Computed values

r2SCAN shifted to the HSE06 gap run on Cs₂ReClF₆ (C2/m) finished: long-wavelength limit of the optical refractive index n_∞ = 1.58, electronic part of the relative permittivity (ε_el) = 2.50, optical constant n at 589 nm = 1.57, optical anisotropy Δn in the long-wavelength limit = 0.045, Δn(589 nm) = 0.062, direct optical absorption onset E_onset at 1 μm⁻¹ = 1.84 eV
r2SCAN+U+rVV10 shifted to the HSE06 gap run on CsCrVCl₆ (P312) finished: long-wavelength limit of the optical refractive index n_∞ = 1.79, electronic part of the relative permittivity (ε_el) = 3.22, optical constant n at 589 nm = 2.48, optical anisotropy Δn in the long-wavelength limit = 0.088, Δn(589 nm) = 1.038, direct optical absorption onset E_onset at 1 μm⁻¹ = 2.02 eV
r2SCAN+rVV10 shifted to the HSE06 gap run on TlPdPaSe3 (Cmcm) finished: long-wavelength limit of the optical refractive index n_∞ = 3.23, electronic part of the relative permittivity (ε_el) = 10.4, optical constant n at 589 nm = 4.09, optical anisotropy Δn in the long-wavelength limit = 0.416, Δn(589 nm) = 1.337, direct optical absorption onset E_onset at 1 μm⁻¹ = 1.67 eV
r2SCAN+rVV10 shifted to the HSE06 gap run on P₂Br₄ (P1̄) finished: long-wavelength limit of the optical refractive index n_∞ = 2.08, electronic part of the relative permittivity (ε_el) = 4.31, optical constant n at 589 nm = 2.16, optical anisotropy Δn in the long-wavelength limit = 0.338, Δn(589 nm) = 0.379, Abbe value = 16
r2SCAN+rVV10 shifted to the HSE06 gap run on RbSe₃S (P1̄) finished: long-wavelength limit of the optical refractive index n_∞ = 2.82, electronic part of the relative permittivity (ε_el) = 7.96, optical constant n at 589 nm = 2.68, optical anisotropy Δn in the long-wavelength limit = 1.175, Δn(589 nm) = 0.953, direct optical absorption onset E_onset at 1 μm⁻¹ = 0.86 eV
r2SCAN+U shifted to the HSE06 gap run on MnAlF₅ (Cmcm) finished: long-wavelength limit of the optical refractive index n_∞ = 1.42, electronic part of the relative permittivity (ε_el) = 2.01, optical constant n at 589 nm = 1.42, optical anisotropy Δn in the long-wavelength limit = 0.012, Δn(589 nm) = 0.013, Abbe value = 100
r2SCAN+U shifted to the HSE06 gap run on NiCoP₂O₇ (C2) finished: long-wavelength limit of the optical refractive index n_∞ = 1.73, electronic part of the relative permittivity (ε_el) = 3.00, optical constant n at 589 nm = 1.75, optical anisotropy Δn in the long-wavelength limit = 0.025, Δn(589 nm) = 0.026, Abbe value = 58
r2SCAN shifted to the HSE06 gap run on Sr₂LuSbO₆ (C2/m) finished: long-wavelength limit of the optical refractive index n_∞ = 1.89, electronic part of the relative permittivity (ε_el) = 3.57, optical constant n at 589 nm = 1.92, optical anisotropy Δn in the long-wavelength limit = 0.017, Δn(589 nm) = 0.017, Abbe value = 48
r2SCAN shifted to the HSE06 gap run on Na₂MgF₄ (Pbam) finished: long-wavelength limit of the optical refractive index n_∞ = 1.34, electronic part of the relative permittivity (ε_el) = 1.80, optical constant n at 589 nm = 1.35, optical anisotropy Δn in the long-wavelength limit = 0.004, Δn(589 nm) = 0.005, Abbe value = 120
r2SCAN+rVV10 shifted to the HSE06 gap run on CuAsBrCl6 (P1) finished: long-wavelength limit of the optical refractive index n_∞ = 2.02, electronic part of the relative permittivity (ε_el) = 4.08, optical constant n at 589 nm = 2.23, optical anisotropy Δn in the long-wavelength limit = 0.449, Δn(589 nm) = 0.573, direct optical absorption onset E_onset at 1 μm⁻¹ = 2.32 eV
r2SCAN shifted to the HSE06 gap run on RbPbRhF₆ (Imma) finished: long-wavelength limit of the optical refractive index n_∞ = 1.67, electronic part of the relative permittivity (ε_el) = 2.77, optical constant n at 589 nm = 1.70, optical anisotropy Δn in the long-wavelength limit = 0.030, Δn(589 nm) = 0.057, Abbe value = 24
r2SCAN shifted to the HSE06 gap run on NaAgBe2Cl6 (C2/c) finished: long-wavelength limit of the optical refractive index n_∞ = 1.72, electronic part of the relative permittivity (ε_el) = 2.95, optical constant n at 589 nm = 1.74, optical anisotropy Δn in the long-wavelength limit = 0.017, Δn(589 nm) = 0.019, Abbe value = 49